Computed values

Crystal & Symmetry & Functional & Result \\
\hline
C$_{18}$H$_{12}$O$_{4}$S$_{4}$ & P$\bar{1}$, #2 & r²SCAN+rVV10 & average Bader volume per C atom 9.8 Å3; average Bader volume per H atom 5.8 Å3; average Bader volume per O atom 15.4 Å3; average Bader volume per S atom 24.0 Å3 \\
CaSc$_{5}$In$_{3}$ & P6$_{3}$/mcm, #193 & DFT (r2SCAN) & average Bader volume per Ca atom 14.9 Å3; average Bader volume per Sc atom 15.0 Å3; average Bader volume per In atom 42.2 Å3 \\